First-principles data

Compound  Symmetry  System  Theory  Computed electronic band gap [eV]
MgBe2P2  P-3m1, No. 164  -2.4% uniaxial deformation along [11-20]  HSE06@PBE  1.03